Computed values

formula & space group & case & theory & remark & result \\
\hline
MoTeSe & - & sheet & DFT-r2SCAN & - & electron affinity 3.98 eV \\
WTaS$_{4}$ & P$\bar{6}$m2 & $\mathrm{Sb_{S}}$ (next to 3 W), 1 of 16 replaced & r2SCAN+rVV10 & doubtful & density of states within about 0.4 eV of the Fermi level 0.458 states/eV per atom \\
double perovskite WCoBa$_{2}$O$_{6}$ & - & neutral $\mathrm{V_{O}}$, 30-atom cell, chemical potentials of the pure elements & DFT-PBEsol & - & formation energy 4.39 eV \\
MnKP & P4/nmm & - & DFT-PBE & not the ground state & formation energy -0.45 eV/atom \\